First-principles data

Crystal & Symmetry & Case & Theory & Result \\
\hline
Te & Pm-3m & (001) surface, 12.8 Å film & PBE & surface energy γ 0.14 J m⁻² \\
ZrSiC2 (11-20) & No. 160 & 9.9 Å film & PBEsol & calculated bandgap energy 0.77 eV \\